First-principles data

transition-state theory on rev-vdW-DF2//r2SCAN+rVV10 run on α-cristobalite SiO2(101) surface with 4.9 Si-H groups per nm², reaction SiMe3(NMe2) → SiMe3* + NMe2* (opening one of the surface's Si-O bonds; SiMe3(NMe2) = (dimethylamino)trimethylsilane), 1.63 nm² cell, gas at 10 Pa (remark: this method missed its lab check on sticking probabilities; the product can fall back, so it assumes a further step that takes 1 s; with estimated vibrations) finished: log10(net TOF / s⁻¹) at 150 °C, without competing reactions = -28.5, log10(net TOF / s⁻¹) at 250 °C, without competing reactions = -26.1, log10(net TOF / s⁻¹) at 350 °C, without competing reactions = -24.5, log10(net TOF / s⁻¹) at 450 °C, without competing reactions = -23.3
transition-state theory on r2SCAN+rVV10 run on a-Si3N4 with an areal density of 4.3 per nm² for NH2 and 4.3 per nm² for NH, reaction Mo(cht)(CO)3 → Mo(cht)(CO)2* + CO (Mo(cht)(CO)3 = tricarbonyl(cycloheptatriene)molybdenum), 1.16 nm² cell, gas at 10 Pa (remark: this method missed its lab check on sticking probabilities; its edge-sharing tetrahedra may be unusually reactive; one patch of a glass that a learned potential made; the slab has a lower form) finished: log10(net TOF / s⁻¹) at 150 °C, without competing reactions = -9.3, log10(net TOF / s⁻¹) at 250 °C, without competing reactions = -7.9, log10(net TOF / s⁻¹) at 350 °C, without competing reactions = -6.9, log10(net TOF / s⁻¹) at 450 °C, without competing reactions = -6.1
transition-state theory on rev-vdW-DF2//r2SCAN+rVV10 run on bare (0001) face of ruthenium, reaction Ru(EtCp)(dmpd) → C14H19Ru* + H* (by C-H scission; Ru(EtCp)(dmpd) = (2,4-dimethylpentadienyl)(ethylcyclopentadienyl)ruthenium) at a full inhibitor layer of trimethoxy(propyl)silane (bound by Si(nPr)(OMe)3 → SiC6H15O3* + ½ H2; 1.9 per nm²), 1.57 nm² cell, gas at 10 Pa (remark: not checked against measurements; a product has no bond to the surface, and might desorb; an unconfirmed saddle; assumes that the H is carried off; with estimated vibrations) finished: log10(net TOF / s⁻¹) at 150 °C, without competing reactions = -15.4, log10(net TOF / s⁻¹) at 250 °C, without competing reactions = -12.7, log10(net TOF / s⁻¹) at 350 °C, without competing reactions = -10.8